[PBEsol] monoclinic AuAl [P21/m], rearranged defect that replaces one Al with Cl, angle between the a and c axes of 92° (remark: not checked against measurements): formation energy referenced to Cl_Al, for the Wyckoff 2e Al site with nearest-neighbor Au at 2.61 Å = -0.21 eV, formation energy referenced to Cl_Al, for the Wyckoff 2e Al site with nearest-neighbor Au at 2.59 Å = -0.24 eV